wurtzite ZnO (space group P63mc), Pt on Zn's site by DD-RSH-CAM => nearest-neighbour Pt–O distance, charge state 0 2.08 Å, distance of the Pt atom from the lattice site, charge 0 0.35 Å, nearest-neighbour Pt–O distance, charge state -1 2.02 Å, distance of the Pt atom from the lattice site, charge -1 0.79 Å
rhombohedral perovskite LaAlO3, substitutional Pt on the Al site (PtAl) by DD-RSH-CAM (remark: this charge state isn't settled) => nearest-neighbour Pt–O distance, charge state +3 1.90 Å, distance of the Pt atom from the lattice site, charge +3 0.00 Å, nearest-neighbour Pt–O distance, charge state +2 1.91 Å, distance of the Pt atom from the lattice site, charge +2 0.00 Å, nearest-neighbour Pt–O distance, charge state +1 1.97 Å, distance of the Pt atom from the lattice site, charge +1 0.00 Å